DFT results

LDA gives La/Mo co-doped tetragonal HfO2 (P42/nmc) with 6.25% La and 3.12% Mo on the cation sites (zero stress, one Hf29La2MoO64 special quasirandom structure (SQS)) (remark: not checked against measurements; the tetragonal cell is distorted, and is tetragonal only on average) a mean optical permittivity of 5.34. r2SCAN+rVV10 gives Hf0.5Zr0.5O2 in the tetragonal P42/nmc structure with Ca replacing 6.25% of the cations, charge-balanced by vacancies on 3.12% of the O sites (coherent with the (111) plane of the polar phase at 0% biaxial strain, in its own most stable orientation, one SQS supercell (Hf15Zr15Ca2O62)) (remark: not checked against measurements; the tetragonal cell is distorted, and is tetragonal only on average) a mean optical permittivity of 4.79. GGA-PBEsol gives tetragonal P42/nmc ZrO2 with Ce substituting 12.5% of the cations (coherent with the (001) plane of the polar phase at +2% biaxial strain, in its own most stable orientation, one SQS supercell (Zr28Ce4O64)) (remark: not checked against measurements; the tetragonal cell is distorted, and is tetragonal only on average) a mean optical permittivity of 5.53. r2SCAN+rVV10 gives polar Pca2₁ Hf0.5Zr0.5O2 with cation-site fractions of 12.5% Sc and 12.5% Nb (zero stress, one Hf12Zr12Sc4Nb4O64 special quasirandom structure (SQS)) (remark: not checked against measurements) a mean optical permittivity of 5.09. HSE06 predicts that tetragonal P42/nmc ZrO2 with Si substituting 9.38% of the cations (zero stress, one Zr29Si3O64 special quasirandom structure (SQS)) (remark: not checked against measurements; the tetragonal cell is distorted, and is tetragonal only on average; the cell is held, and may deform if free) has a mean optical permittivity of 4.56. GGA-PBEsol predicts that V,N-codoped polar orthorhombic HfO2 (Pca2₁) with V on 6.25% of cation sites and N on 3.12% of anion sites (zero stress, one Hf30V2O62N2 special quasirandom structure (SQS)) (remark: not checked against measurements) has a mean optical permittivity of 5.40. GGA-PBEsol gives polar Pca2₁ ZrO2 with cation-site fractions of 3.12% In and 3.12% Ta (zero stress, one Zr30InTaO64 special quasirandom structure (SQS)) (remark: not checked against measurements) a mean optical permittivity of 5.53. r²SCAN gives vacancy-compensated Pb-doped Hf0.5Zr0.5O2 (monoclinic, P21/c) with 6.25% Pb on cation sites and 3.12% vacancies on O sites (zero stress, one Hf15Zr15Pb2O62 special quasirandom structure (SQS)) (remark: not checked against measurements) a mean optical permittivity of 4.85.